Computed values

When orthorhombic C6H4IN3 [Fdd2, orthorhombic] is calculated with rVV10, the orientationally averaged effective hole mass (harmonic average) is 1.984 mₑ.
We ran DFT-r2SCAN on tetragonal Ba2 S2 Te2 Zr1 [I4/mmm, tetragonal] (remark: doubtful: the gap is so narrow that the bands may be inverted) and found that its orientationally averaged effective hole mass (harmonic average) is 0.336 mₑ.